First-principles data

Crystal, Space group, System, Functional, Lattice thermal conductivity along c at 300 K by the Boltzmann equation in r2SCAN [W/(m K)]
Al5Sb3Te3, No. 8, temperature: 300, r2SCAN, 6.73